At the one-shot HSE06 on r2SCAN+rVV10 orbitals and geometries level, a free-standing (100) film of 8 cation layers cut from cubic (fluorite, Fm-3m) CeO2 (bare) (remark: not checked against measurements; the k-mesh can miss a band edge) shows an ionisation potential averaged over the two faces of 7.79 eV. At the r²SCAN level, an In atom (neighbours O at 2.08, 2.15, 2.19, 2.24 and 2.30 Å; nearest metal Zn at 3.08 Å; 2.65 Å from the defect) at interstitial H (charge +1; as a hydroxyl; nearest metals Zn at 2.4 Å, In at 2.6 Å, In at 2.7 Å, Zn at 2.9 Å and Zn at 3.0 Å) in non-crystalline InGaZnO₄ formed by cooling at 3 kelvin per picosecond (remark: not checked against measurements; a learned potential made the glass; without the cell's charged background, about 0.2 eV higher per unit of positive charge; with the core hole its sign may differ) shows an In 1s XPS binding energy shift (initial-state approximation) referenced to the mean of all In sites in the defect-free film of 0.60 eV and an initial-state In 1s core-level binding energy shift relative to the same atom in the defect-free structure of 0.44 eV. According to r²SCAN, Au₃Lu (Pmmn) (r2SCAN cell and atomic positions, with b > c > a) has a Sharvin conductance per unit area through the (111) plane of 0.525 ×10¹⁵ S/m². At the r2SCAN+rVV10 level, the etch step (*Si)2(*SiI)SiI + HI(g) → (*Si)(*SiI)SiI2 + *SiH (HI breaking the Si-Si back bond) on Si(100)-2×1 with the dangling bond of every dimer atom saturated by one I (periodic slab with a lateral area of 1.18 nm²) (remark: includes the strain of a crowded layer) shows an interatomic distance between the newly bonded Si and I atoms in the product of 2.48 Å and an interatomic distance between the newly bonded Si and H atoms in the product of 1.49 Å. According to optB88-vdW//rev-vdW-DF2, Al(CH3CH(CH2)CH3)2I adsorbed on Al-terminated Al3Ta(110) (remark: the same calculation in rev-vdW-DF2 missed its lab check on binding energies; some starts fell apart, so it may be short-lived) has an adsorption free energy in the harmonic approximation at 200 °C and 10 Pa of -0.21 eV, an adsorption free energy in the harmonic approximation at 300 °C and 10 Pa of 0.09 eV and an adsorption free energy in the harmonic approximation at 400 °C and 10 Pa of 0.39 eV. According to RPBE on r2SCAN geometries, a tungsten-for-molybdenum substitution in Mo₂N (I4₁/amd) (remark: not checked against measurements; the host's order may not be its lowest; the perfect host can distort, which makes this less sure; the ideal crystal is unstable in this method; may not be converged with the cell's size) has a solution energy of W relative to bulk W and bulk Mo of -0.15 eV. At the PBE0-D3(BJ)//ωB97X-D3(BJ) level, the gas-phase dissociative ionization e⁻ + ZrCp(NMe2)2 → ZrCp(NMe2) + NMe2⁺ + 2 e⁻ (remark: not checked against measurements; a ground state's spin is unsure; the ion is taken intact, though it has a lower isomer) shows a 0 K thermochemical threshold energy of 12.37 eV. According to rev-vdW-DF2, CH₃C(CH₃)N adsorbed on the Mo (110) facet has a Bader net charge Q_ads of -0.98 e, an adsorption-induced work function shift Δφ for a surface area of 1.12 nm² per adsorbate of -0.47 eV and a harmonic ν_max of the adsorbate of 3017 1/cm. At the LDA level, wurtzite GaN with Sc on 4.17% of the cation sites (stress-free, one quasi-random Ga46Sc2N48 cell) (remark: not checked against measurements) shows a low-frequency dielectric constant for E ⊥ c, clamped cell of 9.88 and a low-frequency dielectric constant for E ∥ c, clamped cell of 10.96. According to rev-vdW-DF2//r2SCAN+rVV10, the reaction O-H* + Hf(NMe2)4 → O-Hf(NMe2)3* + HNMe2 (Hf(NMe2)4 = tetrakis(dimethylamido)hafnium) at a full inhibitor layer of trimethoxy(phenyl)silane (bound by SiPh(OMe)3 + H* → SiC8H11O2* + CH4O; 2.1 per nm²), less one molecule per cell, on a-SiO₂ (4.1 OH/nm²) (lateral cell area: 1.45 nm²) (remark: not checked against measurements; one patch of a glass that a learned potential made; the reference layer relaxed to a lower form; the slab has a lower form) has a ΔE_rxn (separated reactants → adsorbed products) of -1.91 eV and a ΔE_rxn (separated reactants → separated products) of -1.37 eV. At the transition-state theory on r2SCAN+rVV10 level, the reaction HfCl4 → HfCl3* + Cl* at a full inhibitor layer of benzaldehyde (bound by benzaldehyde → C7H5O* + ½ H2; 2.0 per nm²) on W (110), bare (lateral cell area 1.48 nm², under 10 Pa of gas) (remark: not checked against measurements; from a constrained structure, not a true saddle; the inhibitors move aside, over an unknown barrier; the product can fall back, so it assumes a further step that takes 1 s; with estimated vibrations) shows a log10 of the net rate per site in s⁻¹ at 150 °C, ignoring competing reactions of 0.6, a log10 of the net rate per site in s⁻¹ at 250 °C, ignoring competing reactions of 0.5 and a log10 of the net rate per site in s⁻¹ at 350 °C, ignoring competing reactions of -1.1. At the ωB97M-V/SMD//B3LYP-D4 level, the first transition state in the aqueous cleavage of the Si-O bond of Si(NH2)(OH)2-OSiH3 (a cluster model of silicon oxynitride) by OH⁻ (3 further explicit waters, etchant at 1 mol/L, associative path; at this point: Si-O forms and H transfer) shows a bond order (Wiberg) of the Si–O linkage to the departing fragment of 0.66, an IAO partial charge of the central Si of 1.86 e, an intrinsic atomic orbital (IAO) charge of the departing oxygen of -1.03 e and a Wiberg index of the developing Si···O bond of 0.17.